Calculated properties

[DFT-PBEsol] Sn₂GeSi (space group No. 160) (remark: doubtful: it includes the strain energy of another functional's geometry): energy of formation = 0.08 eV/atom
[PET-OMat-S (machine-learned potential)] Ga₂AlN₃ (space group No. 186), silicon-for-gallium substitution (Si_Ga) (site 1 of 2), site fraction 1/12: substitution energy = -0.83 eV
[HSE06@PBE] PbCdS2 (space group R-3m), (11-20) surface, 8.0 Å film: theoretical band gap = 2.02 eV
[DFT-PBE] (0 1 0)-oriented WTiO₄ surface (space group No. 65), 10.4 Å thick film: work function = 4.64 eV
[DFT-PBE] (0 1 0)-oriented YInScAlN₄ surface (space group No. 8), 5.3 Å thick film: surface energy = 1.22 J/m2
[PET-OMAD-S (machine-learned potential)] AlGaS₃ (space group No. 161): shear modulus (Hill average) = 41.44 GPa, Young's modulus (Hill average) = 108.6 GPa, elastic constant C11 = 164.4 GPa, elastic constant C12 = 73.11 GPa, elastic constant C13 = 56.92 GPa, elastic constant C33 = 160.2 GPa
[PBE+D3(BJ)] HfPtS4 (space group P2/m) (remark: doubtful: the cell's symmetry or starting geometry may have kept it from a lower structure): mean distance to the nearest neighbour = 2.446 Å
[DFT-PBE] LaNiAlSb (space group No. 31): energy of formation = -0.52 eV/atom
[DFT (r2SCAN)] Pt₃IrSi₄ (space group No. 8): mean distance from Ir to its 6 nearest neighbours = 2.478 Å
[DFT (r2SCAN)] YCoC₂ (space group No. 38): density of states within about 0.2 eV of the Fermi level = 0.362 states/eV per atom, mean Fermi velocity = 2.344 10⁵ m/s
[DFT-PBEsol] K₃TaNb₂O₉ (space group No. 99), neutral missing niobium atom (V_Nb) (site 2 of 2), cell size N_atoms = 30: mean outward shift of the defect site's first shell of neighbours = 0.098 Å, largest shift of a host atom = 0.155 Å
[SevenNet-0 (machine-learned potential)] Y2Sc2HfZrO10 (space group Cm): bulk modulus = 148 GPa